| compound | symmetry | case | functional | DOS within ~0.4 eV of E_F [states/eV per atom] | E_strained − E_unstrained [meV/atom] | mean in-plane stress (negative in compression) [GPa] |
|---|---|---|---|---|---|---|
| HfNi6Ge6 | P6/mmm | -1.5% biaxial strain in the (0001) plane | r²SCAN+SOC | 0.556 | 6.031 | -5.013 |